Calculated properties

At the hybrid DFT (HSE06) level, a (001)-oriented Ir₂Si surface in Pnma, #62 (3.8 Å thick layer) (remark: doubtful: it includes the strain energy of another functional's geometry) shows a surface energy of 2.5 J/m2.

At the DFT-PBEsol level, gold at the indium position in rock salt indium(III) phosphide in Fm3̄m, #225 (on 1 of 27 sublattice sites) shows a substitution energy of 0.5 eV.

According to DFT-PBEsol, a neutral vacancy on the cobalt sublattice (next to 8 Ga) in Co₄ZnGa₃ in P4/mmm, #123 (32-atom simulation cell) has a spin polarisation near the Fermi level of 0.59 % and a largest spin moment on one atom of 0.247 μB.

According to HISS, a (100)-oriented In₂GaTe₂Se surface in I4mm, #107 (4.2 Å thick layer) (remark: doubtful: it includes the strain energy of another functional's geometry) has a surface energy of 0.1 J/m2.

At the DFT-PBEsol level, a neutral vacancy on the tantalum sublattice (site 2 of 2) in Ta₂WMoN₄ in P2/m, #10 (32-atom supercell, referenced to the pure elements) shows a defect formation energy of 2.3 eV.

According to HSEsol, a (112̄0)-oriented In₂Al₃P₅ surface in R3m, #160 (8.0 Å thick layer) has a calculated smallest direct gap of 2.276 eV.

At the HISS+SOC level, a (0001)-cut slab of iridium (Ir) (ca. 13 Å thick, outermost iridium exchanged for palladium) shows a work function of 4.9 eV.

According to hybrid DFT (HSE06), bismuth at the tungsten position in hP12-tungsten diboride (on 1 of 16 sublattice sites) has a density of states within about 0.4 eV of the Fermi level of 0.227 states/eV per atom.

According to rMS-RPBEl, indium at the titanium position in MAX-phase Ti₂GaN (25% In doping) has a density of states within about 0.4 eV of the Fermi level of 0.393 states/eV per atom.

At the r²SCAN+D4 level, a (100)-oriented Cd₂SeTe surface in P4/nmm, #129 (6.2 Å thick layer) (remark: doubtful: it includes the strain energy of another functional's geometry) shows a surface energy of 0.7 J/m2.

According to HISS+SOC, the (100) surface of Cs2TlCl5 in I4mm (7.7 Å film) has an electron affinity of 4.1 eV.

According to PBE0, a neutral vacancy on the selenium sublattice (next to 1 Cd and 3 Hg) in Cd₂Hg₂SSe₃ in R3m, #160 (32-atom simulation cell) has a calculated widest gap near the Fermi level of 1.465 eV and a calculated gap between filled and empty levels of 1.465 eV.

According to DFT-PBEsol, Nb₂Mn₂Ru₂AlGa in P4̄m2, #115 has a density of states within about 0.4 eV of the Fermi level of 0.844 states/eV per atom, a spin polarisation near the Fermi level of -61.18 %, a largest spin moment on one atom of 0.922 μB and an energy of mixing from NbMnRuGa and NbMnRuAl in the F-43m structure of -0.470 meV/atom.

According to BEEF-vdW, Hg2NbF6 in P-31m has a density of states within about 0.2 eV of the Fermi level of 0.070 states/eV per atom.

At the DFT-PBEsol level, a (100)-oriented GdIr₂Si₂ surface in I4/mmm, #139 (8.1 Å thick layer) (remark: not the ground state) shows a mean distance to the nearest neighbour of 2.491 Å, a distance between the film's outermost nuclei of 6.365 Å and a shortest distance between two atoms of 2.335 Å.

At the AM05 level, lutetium at the bismuth position in bismuth oxytelluride (Bi₂O₂Te) in I4/mmm, #139 (on 1 of 10 sublattice sites) shows a calculated gap between filled and empty levels of 0.063 eV.

At the HSE03 level, a (110)-oriented Y₃Ag₂In surface in P4/mmm, #123 (5.1 Å thick layer) shows a density of states within about 0.2 eV of the Fermi level of 1.197 states/eV per atom.

According to BEEF-vdW, magnesium at the titanium position in titanium disilicide (TiSi₂) in P3₂12, #153 (on 1 of 9 sublattice sites) has a density of states within about 0.4 eV of the Fermi level of 0.419 states/eV per atom.

According to hybrid DFT (HSE06), a neutral W vacancy (site 2 of 2) in NbW3S6Se2 in P-6m2 (36-atom cell, from the pure elements) (remark: doubtful: it includes the strain energy of another functional's geometry) has a defect formation energy of 6.2 eV.

According to HISS, copper at the zinc position in MgCdZnSe₃ in Cm, #8 (on 1 of 6 sublattice sites) has a calculated widest gap near the Fermi level of 1.479 eV, a calculated gap between filled and empty levels of 1.117 eV, a net spin moment of the cell of 1 μB and a largest spin moment on one atom of 0.529 μB.

At the hybrid DFT (HSE06) level, a (010)-cut slab of TiIr (approximately 8 Å in thickness, {110}-oriented in the parent tetragonal frame, cobalt in place of the outermost iridium) shows a calculated band gap of 0.0 eV.

At the HSEsol level, a neutral hafnium-on-zirconium antisite defect (15-fold site) in Hf₃Zr₇Ga₃Sb₃ in P6̄2m, #189 (32-atom simulation cell) shows a density of states within about 0.4 eV of the Fermi level of 0.433 states/eV per atom.

At the rVV10 level, HfZrS₂Te₂ in Cm, #8 shows a volume of 28 Å³/atom.

At the r²SCAN+D3(BJ) level, ZrSn₂SSe₅ in Cm, #8 shows a calculated band gap of 0.4 eV.

At the DFT-PBEsol level, a neutral lanthanum-on-platinum antisite defect (site 4 of 4) in CaLa₃Pt₈ in R3m, #160 (48-atom simulation cell) shows a density of states within about 0.4 eV of the Fermi level of 0.512 states/eV per atom.

According to DFT (LDA), Zr4C3O in Cmmm has a density of states within about 0.4 eV of the Fermi level of 0.261 states/eV per atom.

According to DFT (r2SCAN), sulfur at the selenium position (site 4 of 5) in In₂Se₅ in P1, #1 (on 1 of 20 sublattice sites) (remark: doubtful: it includes the strain energy of another functional's geometry) has a substitution energy of 0.0 eV.

At the HSEsol level, a (110)-oriented CrNi₅Zn₄ surface in P4/mmm, #123 (3.6 Å thick layer) (remark: doubtful: it includes the strain energy of another functional's geometry) shows a surface energy of 2.0 J/m2.

At the hybrid DFT (HSE06) level, a (100)-oriented Nb₂Rh₅Pt₅ surface in C2/m, #12 (15.6 Å thick layer) (remark: doubtful: it includes the strain energy of another functional's geometry) shows a surface energy of 2.4 J/m2.

According to DFT (r2SCAN), Ta₂Nb₂Ru in C2/m, #12 has a calculated band gap of 0.0 eV.

At the r²SCAN+D3(BJ) level, nitrogen at the carbon position in Nb₂CSSe in P3m1, #156 (on 1 of 7 sublattice sites) shows a density of states within about 0.4 eV of the Fermi level of 0.285 states/eV per atom.

According to r²SCAN+rVV10, Hf2Pd3In in P-3m1 has a volume of 18 Å³/atom.